Compound	Case	Functional	Remark	Length of the hop over the barrier [Å]	Largest net move of an atom of the glass in the hop over the barrier [Å]	Barrier of that single hop from its shallower side (at coarser settings) [eV]	Barrier of that single hop from its deeper side (at coarser settings) [eV]
low-density amorphous SiO₂ network	one Ar atom, diffusion bottleneck of a single cell, in an Si8O8 ring, centered 2.36 Å from the closest atom of the guest-free glass, closest contact d(Ar–O) = 2.73 Å	r²SCAN+rVV10	the glass is a bond-switching model	5.2	0.4	0.52	0.87